Computed values

When Sr2GeMnO6 in P-3m1 is calculated with PBE0 (remark: not the ground state), the total magnetic moment per atom is 0.30 Bohr magnetons per atom.

When NbVO<sub>4</sub> in I4<sub>1</sub>md, tetragonal is calculated with GGA-PBEsol, the total magnetic moment per atom is 0.33 Bohr magnetons per atom.